1. Ga1 La1 [C2/c], lead at the gallium position (PbGa), 1 in 14: HSE06 density of states within about 0.4 eV of the Fermi level 0.702 states/eV per atom
2. Ni2 Si2 Zr1 [I4/mmm], aluminum at the nickel position (AlNi), 1 in 10: mBEEF density of states within about 0.4 eV of the Fermi level 0.449 states/eV per atom
3. Ba1 Ge1 Rh1 Sr1 [R3m]: HSE06 density of states within about 0.4 eV of the Fermi level 0.778 states/eV per atom
4. TaSb [P213]: r2SCAN density of states within about 0.4 eV of the Fermi level 0.648 states/eV per atom, shear modulus (Hill average) 67.20 GPa, Young's modulus (Hill average) 176.1 GPa, elastic constant C11 249.6 GPa, elastic constant C12 107.3 GPa, elastic constant C44 64.68 GPa